{"formula": "originally adsorbate-free Ge(100) with buckled dimer rows in p(2×2) order, with 9.4 N nm⁻² added by adsorption", "case": "surface unit cell of 1.28 nm²", "xc": "r2SCAN+rVV10", "remark": "a rebuilt layer, which a real surface needn't reach; from a provisional projection", "mean ICOHP of the intact back bonds to Ge before the modification (surface Ge bonded to 3 N of the added atoms) [eV]": -4.73, "mean ICOHP of the intact back bonds to Ge after the modification (surface Ge bonded to 3 N of the added atoms) [eV]": -5.18}